DFT results

GFN1-xTB (tight binding) predicts that monoclinic ordered MoS1.25Se0.75 [Cm, #8] (-3.6% biaxial strain parallel to (100), zero out-of-plane strain) (remark: doubtful: it relaxed to a cell whose proportions differ from the given one's by over 8%) has an electron effective mass of 0.84 m0.